1. Sb₂SeTe₂, ultrathin sheet, 2L, θ = 180°, Se atop Sb: HSE06 (remark: doubtful) EA 4.00 eV
2. platinum diselenide, ultrathin sheet, parallel-stacked bilayer with Se directly above non-interfacial Se: PBE+D3(BJ) IP 4.79 eV
3. GaInS₂, ultrathin sheet: HSE06@PBE (remark: doubtful) EA 3.90 eV
4. BaLaAl2Si2 (P6mm), 1 + 1 superlattice: PET-OMAD-S (machine-learned potential) GH 32.75 GPa, polycrystalline Young's modulus (Hill) 80.64 GPa, ω_max(Γ) of the simulation cell 396.8 cm-1
5. bismuth(III) selenide, ultrathin sheet, parallel bilayer, Se-on-Se stacking: PBE+D3(BJ) EA 5.00 eV
6. hexagonal AuBaBi (#194): PET-OMAD-S (machine-learned potential) GH 22.66 GPa, polycrystalline Young's modulus (Hill) 57.47 GPa, single-crystal elastic constant C11 99.05 GPa, single-crystal elastic constant C12 44.20 GPa, single-crystal elastic constant C13 22.41 GPa, single-crystal elastic constant C33 41.60 GPa
7. monoclinic S₃SeZn₄ (#8): r²SCAN hole effective mass (harmonic mean over directions) 0.396 m_0
8. GeS₄Sb₂, ultrathin sheet, 2L, θ = 180°, S atop Sb: PBE+SOC calculated band-gap energy 0.00 eV
9. monoclinic HfNbSe₈TaZr (#10), SL with (m, n) = (1, 1): rev-vdW-DF2 volume 23.1 Å³/atom
10. monoclinic AsGa₄P₂Sb (#8), SL with (m, n) = (1, 1): PBEsol (remark: doubtful: the gap is so narrow that the bands may be crossed or inverted) calculated band-gap energy 0.06 eV
11. hexagonal N₂NbSeY (#187): PBE (remark: doubtful: it includes the strain energy of another functional's geometry) formation energy -1.29 eV atom⁻¹
12. hexagonal HfN₂W (#187): PBEsol cell parameter a 2.919 angstrom, cell parameter along the c axis 5.838 angstrom, crystallographic density Dx 15.04 g/cm^3, nearest-neighbor distance averaged over all atoms 2.191 angstrom, average distance from Hf to its 6 nearest neighbors 2.313 angstrom
13. KLaBi (Imm2): PBEsol calculated band-gap energy 0.00 eV
14. hexagonal AgCo₆Ir (#187), SL with (m, n) = (1, 1): PBEsol net magnetization 1.39 Bohr magnetons per atom
15. RuCoZnGe (F-43m): LDA DOS within ~0.4 eV of EF 0.484 states/eV per atom
16. hexagonal zirconium nitride (#194): LDA DOS within ~0.4 eV of EF 0.300 states/eV per atom